First-principles data

MgScCo3Ni in R3m by PBEsol → energy of mixing from MgScNi4 and MgScCo4 in the F-43m structure 4.653 meV/atom, Poisson's ratio (Hill average) 0.292, longitudinal speed of sound in a polycrystal 6.064 km/s, transverse speed of sound in a polycrystal 3.287 km/s, elastic Debye temperature 466.2 K